| Formula | Symmetry | Method | Heat of formation [eV per atom] |
|---|---|---|---|
| ZnGeTeO6 | P321, no. 150 | DFT-r2SCAN | -1.46 |
| Zn4Ta2O9 | P-3c1 | DFT-r2SCAN | -2.30 |
| LiInSeS | R3m, no. 160 | r2SCAN+rVV10 | -1.04 |
| CdGa2SiN4 | R-3, no. 148 | DFT-r2SCAN | -0.40 |